Calculated properties

Fe2Rh3Ir4 (C2/m) by r2SCAN -> net spin moment 0.00 μB/atom
La5IrGe2N (Cmc21) by r2SCAN -> net spin moment 0.07 μB/atom
Gd2Al (Pnma) by r2SCAN -> net spin moment 5.09 μB/atom
PbBi2NpO8 (Cmmm) by r2SCAN -> net spin moment 0.05 μB/atom
CoF3 (I4/mcm) by r²SCAN+U -> net spin moment 0.00 μB/atom
V2Fe3Co4 (C2/m) by r2SCAN -> net spin moment 1.35 μB/atom
Ga2CrPuO8 (Cmmm) by r²SCAN+U -> net spin moment 0.33 μB/atom
Zr3Fe8Al (P3m1) by r2SCAN -> net spin moment 1.24 μB/atom
SrMnIrO6 (P312) by r²SCAN+U -> net spin moment 0.00 μB/atom
VNi14Pt (P4/mmm) by r2SCAN -> net spin moment 0.44 μB/atom
K3TlNp2Te6 (C2/m) by r²SCAN+rVV10 -> net spin moment 0.00 μB/atom
Na2PaPuSe4 (P2/m) by r²SCAN+rVV10 -> net spin moment 0.88 μB/atom
ordered K1.5Li0.5UTe3 (C2/m) by r²SCAN+rVV10 -> net spin moment 0.33 μB/atom
K2Sr2PuO6 (C2/m) by r2SCAN -> net spin moment 0.18 μB/atom
YFeRuB2 (I-4m2) by r2SCAN -> net spin moment 0.42 μB/atom
CoFeAlS4 (P4122) by r2SCAN -> net spin moment 0.00 μB/atom
CuGeTeO6 (C2/c) by r2SCAN -> net spin moment 0.00 μB/atom
Y2Co3Ru (P63/mmc) by r2SCAN -> net spin moment 0.00 μB/atom
NiCO3 (Pna21) by r²SCAN+U -> net spin moment 0.00 μB/atom
Ag3CuBr6 (P21/c) by r²SCAN+rVV10 -> net spin moment 0.10 μB/atom
Na6HgF12 (R-3) by r2SCAN -> net spin moment 0.21 μB/atom
GdCu2Ge2 (I4/mmm) by r2SCAN -> net spin moment 0.00 μB/atom
Mg30CoNbO32 (P4/mmm) by r²SCAN+U -> net spin moment 0.00 μB/atom
FrCuScF6 (Imma) by r2SCAN -> net spin moment 0.00 μB/atom
PbMnO3 (P2/c) by r²SCAN+U+rVV10 -> net spin moment 0.60 μB/atom
Fe6AlB2 (Immm) by r2SCAN -> net spin moment 1.57 μB/atom
TiFeSb (Pnma) by r2SCAN -> net spin moment 0.00 μB/atom
KPbNpCl6 (P-31c) by r²SCAN+U -> net spin moment 0.44 μB/atom
InV2O6 (C2) by r²SCAN+U -> net spin moment 0.11 μB/atom
MnAg3Zn4 (P4/mmm) by r2SCAN -> net spin moment 0.46 μB/atom
Fe2RuRh5 (Pbam) by r2SCAN -> net spin moment 0.00 μB/atom
Ce3Rh2 (R-3) by r2SCAN -> net spin moment 0.00 μB/atom